An O atom (bonded to 2 Ga and 1 Zn at 1.85 to 2.02 Å) in amorphous Ga-Zn oxide (Ga:Zn = 5:1) (defect-free, quenched sample 8) was studied in r²SCAN with semicore states (remark: such values missed their lab check; a learned potential made the glass), where its nuclear quadrupole coupling constant C_Q of ¹⁷O equals 5.56 MHz.

Within HSE06, an unbroken Ge-Si bond near the SiO$_{2}$-on-Ge(001) interface (0.2 Å from interface 2 in a-SiO$_{2}$, coordinated by 2 Ge, 1 O and 1 Si) (remark: one site in one model; shallow levels aren't counted; a lower state of another sort isn't counted) is found to have a stable charge state throughout the Ge band gap of 0.00 e.

the third transition state in the aqueous cleavage of the Si-C bond of SiF3-CH2Cl (a cluster model of a low-k film, as made or after a plasma) by OH⁻ (3 further explicit waters, etchant at 1 mol/L, associative path; at this point: Si-C breaks and H transfer) was studied in B3LYP-D4/C-PCM, where its interatomic distance r(Si-C) for the bond to the departing group equals 2.424 Å and its imaginary frequency magnitude equals 1119 cm⁻¹.

Within LAK on r²SCAN geometries, an O atom (bonded to 3 In and 1 Ga; 3.05 Å from the defect) at interstitial H (charge +1; as a hydroxyl; nearest metals In at 2.5 Å, In at 2.7 Å, In at 2.9 Å, In at 3.0 Å and In at 3.1 Å) in In-Ga-O in the amorphous phase (In:Ga at. ratio 3:1) (remark: such values missed their lab check; a learned potential made the glass) is found to have a nuclear quadrupole coupling constant C_Q of ¹⁷O of 2.62 MHz.